Simulation summary

F_Ge in zinc-blende GeSi was studied in hybrid DFT (HSE06) (remark: unreliable, as a larger cell changes the relaxation energy greatly), where its mean phonon energy (electron capture at charge 0) equals 25 meV.

Au_Ge in Ge was studied in DD-RSH-CAM (remark: an unsure finite-size correction; unreliable, as a larger cell changes the relaxation energy greatly; this method missed its lab check on levels), where its mean phonon energy (electron capture at charge 0) equals 22 meV.